Cu₂V₂Te₃ (space group P6₃/mmc, hexagonal)
functional: DFT-r2SCAN
ΔEf: -0.30 eV per atom

AlCrV₂O₈ (space group C2/m, monoclinic)
functional: r2SCAN+U, with HSE06's ε∞
highest Γ-point phonon frequency including LO–TO splitting: 1046 cm-1
static birefringence: 0.37

HgZnGeTe₄ (space group I-4, tetragonal), temperature: 600, bands: hse06, carriers: electrons, doping: 19
functional: r2SCAN's bands fitted to HSE06's (with spin-orbit coupling)
energy gap Eg of the band structure used, at the HSE06+SOC level: 1.12 eV

KTlGa₂Te₃ (space group P2/m, monoclinic), (110) surface plane
functional: r2SCAN+rVV10
surface energy per unit area: 0.37 J/m^2

CsPuO₄ (space group P2₁/c, monoclinic)
functional: DFT-r2SCAN
shear modulus μ: 23 GPa
elastic modulus (E): 59 GPa

YAl(BO₃)₂ (space group R-3, rhombohedral)
functional: r2SCAN, quasi-harmonic to first order
r²SCAN orientation-averaged coefficient of linear thermal expansion at 300 K: 4.5 ×10⁻⁶ K⁻¹
average linear thermal expansion coefficient from 300 to 1000 K calculated with r2SCAN: 6.0 ×10⁻⁶ K⁻¹
r2SCAN Grüneisen parameter γ at 300 K: 0.90
thermal pressure coefficient αK_T at 300 K calculated with r²SCAN: 2.32 MPa/K

Cs₃VSe₄ (space group Pnma, orthorhombic)
functional: DFT-HSE06
theoretical Eg^dir: 2.40 eV

Fe₃Ge₂O₈ (space group P2₁/c, monoclinic)
functional: r2SCAN+U
theoretical band gap: 1.28 eV